First-principles data

N12 run on GaZnAsS [R3m] finished: theoretical largest eigenvalue gap in the neighborhood of the Fermi level = 1.090 eV, theoretical energy separation between the highest filled and lowest empty states = 1.090 eV
r2SCAN run on CsTe2O6 [Fd-3m], neutral Te_i defect, 36-site supercell, all Δμ = 0 relative to the elemental phases (remark: doubtful) finished: formation energy = 2.76 eV
GAM run on Mo2Sn2S7Te [Cm], W_Mo defect, 1 out of 6 finished: N(E) within ~0.4 eV of E_F = 0.418 states/eV per atom
r2SCAN run on MgK2GeS4 [C2] finished: theoretical largest eigenvalue gap in the neighborhood of the Fermi level = 3.456 eV, theoretical energy separation between the highest filled and lowest empty states = 3.456 eV
HISS run on Sn2AgAuPd [P3m1] finished: N(E) within ~0.4 eV of E_F = 0.256 states/eV per atom
rev-vdW-DF2 run on Ba2N2At [C2/c], (010)-oriented surface, film thickness 8.8 Å finished: ionization potential (IP) = 2.44 eV
r2SCAN run on Sb2SSeTe, Pb_Sb defect (site 4 of 6) in a sheet, 1 out of 18 finished: theoretical energy separation between the highest filled and lowest empty states = 0.000 eV
PBEsol run on MoN [P3m1], Si substituting for Mo, 1 in 18 finished: N(E) within ~0.4 eV of E_F = 0.510 states/eV per atom
PBEsol run on In4PdPt2, (10-11)-cut slab, thickness ≈ 7 Å, indices referred to the ordered cell, Ga substituted for the outermost In finished: mean nearest-neighbour (NN) spacing = 2.575 Å, geometric thickness (center to center of the outermost atoms) = 4.568 Å, distance from a substituted site to the nearest host atom in the film = 2.524 Å
LDA run on Mg2Si [P-62m], (10-10)-oriented surface, film thickness 18.2 Å (remark: doubtful: it includes the strain energy of another functional's geometry) finished: surface energy per unit area = 0.96 J m-2
r2SCAN+rVV10 run on CoIrSrB2 [I-4m2], (100)-oriented surface, film thickness 3.7 Å (remark: doubtful) finished: N(E) within ~0.2 eV of E_F = 0.512 states/eV per atom
r2SCAN+SOC run on ZrYN2 [R-3m], Nb_Zr defect, 1 out of 7 (remark: doubtful: it includes the strain energy of another functional's geometry) finished: substitution energy = 1.70 eV
r2SCAN run on HfYBa2O6 [Fm-3m], vanadium on the hafnium site, 1 out of 4 finished: N(E) within ~0.4 eV of E_F = 0.586 states/eV per atom, DOS spin polarization near E_F = -41.21 %, net spin magnetic moment per cell = 2.985 Bohr magnetons, highest spin moment of any atom = 0.172 Bohr magnetons
HSE06 run on Al4CoTi [Amm2], (010)-oriented surface, film thickness 5.9 Å finished: theoretical electronic band gap = 0.00 eV
MS-PBEl run on half-Heusler BiPdYb, neutral Yb_i defect, 24-site supercell, all Δμ = 0 relative to the elemental phases (remark: doubtful: it includes the strain energy of another functional's geometry) finished: formation energy = -1.41 eV
r2SCAN run on RhNiP [P-62m], (10-10) surface, 20.4 Å film finished: E_vac − E_F = 4.95 eV